Simulation summary

| crystal | symmetry | system | method | result |
|---|---|---|---|---|
| ordered K0.5Na0.5 | Pm-3m, No. 221 | - | DFT-PBE | DOS within ~0.4 eV of EF 0.541 states/eV per atom; Voigt–Reuss–Hill shear modulus 2.82 GPa; polycrystalline Young's modulus (Hill) 7.42 GPa; ν_VRH 0.315 |
| BiSbTe3 | - | sheet, under +0.8% of biaxial strain in its plane | WC | ionization potential (IP) 5.16 eV |
| D019 Zr3Al | - | (0001) surface plane, 7.5-Å-thick slab | EAM (force field) | surface formation energy 1.20 J m⁻² |
| AlB2-type TaB2 | P6/mmm | Pb substituting for Ta, 1 in 8 | PET-MAD-S 1.6 (machine-learned potential) | substitution energy E_sub 7.20 eV |